DFT-PBEsol gives Ba2TiSnO6 [Fm-3m, cubic] (-2.25% equibiaxial strain in (001), other strain components zero) (remark: without LO-TO splitting) a top optical phonon of 815 cm⁻¹. rSCAN predicts that Hf4NiGaN2 [P-6m2, hexagonal] has a density of states within about 0.2 eV of the Fermi level of 0.595 states/eV per atom. DFT (LDA) predicts that Heusler MnCo2Si (biaxially strained by +1.6% in the (001) plane) has a density of states within about 0.2 eV of the Fermi level of 0.367 states/eV per atom, a mean Fermi velocity of 4.401 10⁵ m/s, a spin polarisation near the Fermi level of 58.97 %, a largest spin moment on one atom of 2.766 μB, an energy relative to the unstrained cell of 5.220 meV/atom and a mean in-plane stress, positive in tension of 5.122 GPa. When unstrained MnCo2Si (Heusler, Fm-3m) is measured, the ordered moment is 3.57 μB (for Mn). DFT-PBEsol gives CaP2O4 [I4/mmm, tetragonal] (remark: doubtful) a mean electronic relative permittivity of 8.822 and a long-wavelength refractive index (mean over directions) of 2.970. MACE-MPA-0 (machine-learned potential) gives HfZr2O6 [P-3m1, trigonal] an energy of formation of -3.52 eV per atom. r2SCAN+D3(BJ) gives Mo3S2Te4 [P3m1, trigonal] (under 4.5 GPa pressure) a lattice constant a of 3.342 Å, a lattice constant c of 19.95 Å, a density of 7.422 g/cm³, a mean distance to the nearest neighbour of 2.598 Å, a shortest distance from Te to its first shell of neighbours of 2.678 Å and a longest distance from Te to its first shell of neighbours of 2.679 Å. hybrid DFT (HSE06) predicts that Zr6RuCd2 [P-62m, hexagonal] has a lowest optical phonon at the zone centre (negative if imaginary) of 62.53 cm⁻¹. DFT (r2SCAN) gives Ca2CdSbBi [Cmc21, orthorhombic] a hole mass (harmonic mean over directions) of 0.134 m_e. DFT-PBEsol predicts that MgY2Ni4Sn3 [P-4m2, tetragonal] has an energy of formation of -0.50 eV per atom. rVV10 predicts that PdCoNi2Ge2 [P-6m2, hexagonal] has a density of states within about 0.2 eV of the Fermi level of 0.794 states/eV per atom. PET-OMat-S+D3(BJ) (machine-learned potential) predicts that AgZnCdTlS4 [Aem2, orthorhombic] has an energy of formation of -0.47 eV per atom. PET-OMat-S (machine-learned potential) predicts that CoPtIr2Si5 [P3m1] has a bulk modulus of 163 GPa. CHGNet 0.3.0 (machine-learned potential) gives CuAg3V4O12 [Immm, orthorhombic] (biaxially strained by +1.5% in the (001) plane) a volume of 10.7 Å³ per atom. SevenNet-l3i5 (machine-learned potential) predicts that NiIr2Cu3 [Pmmm, orthorhombic] has a lowest optical phonon at the zone centre (negative if imaginary) of 32.70 cm⁻¹. SevenNet-l3i5 (machine-learned potential) gives BaLa2Hg4 [Immm, orthorhombic] a shear modulus (Hill average) of 12.51 GPa, a Young's modulus (Hill average) of 33.80 GPa, a Poisson's ratio (Hill average) of 0.351, a longitudinal speed of sound in a polycrystal of 2.490 km/s, a transverse speed of sound in a polycrystal of 1.193 km/s and an elastic Debye temperature of 124.7 K. SevenNet-0 (machine-learned potential) predicts that Ga2Al2BAs5 [R3m, rhombohedral] (-2.4% [0001] uniaxial strain) has an energy relative to the unstrained cell of 4.185 meV/atom and a uniaxial stress, positive in tension of -2.600 GPa.